First-principles data

Within r²SCAN+rVV10, α-quartz SiO2(10-10) with 7.6 vicinal silanols per nm², after adsorbing 1.5 HCl per nm² (periodic surface cell, 1.31 nm² in area) (remark: from a provisional projection) is found to have a mean H-Cl ICOHP (added H bonded to 1 Cl) of -7.26 eV and a mean H-Cl bond order ICOBI (added H bonded to 1 Cl) of 0.77.